Calculated properties

compound  symmetry  functional  m_e* [m_e]
defect chalcopyrite CdAl2S4  I-4  DFT (PBEsol)  0.27